Calculated properties

r²SCAN run on PtAg3 in Pm-3m finished: reflectivity (450 nm) = 45 %, reflectivity (550 nm) = 59 %, reflectivity (633 nm) = 64 %, reflectivity (650 nm) = 65 %
r²SCAN run on LiY3S4 in Pm-3m, no. 221 finished: reflectivity (450 nm) = 4 %, reflectivity (550 nm) = 19 %, reflectivity (633 nm) = 51 %, reflectivity (650 nm) = 54 %